Simulation summary

r2SCAN meta-GGA run on SiC (P6₃mc, hexagonal), 4H, strained along the (0001) normal, no Poisson relaxation (remark: on a coarse k-mesh that may miss the band edges) finished: band gap (at r2SCAN's highest stress) = 2.02 eV
HSE06 on r2SCAN geometries run on SiO₂ (P3₁21, trigonal), α-quartz type, under purely uniaxial tensile stress along [101̄1̄] (remark: the indices depend on the axes' setting, which may be turned 180° about c from the usual one; on a coarse k-mesh that may miss the band edges) finished: band gap (at r2SCAN's highest stress) = 7.46 eV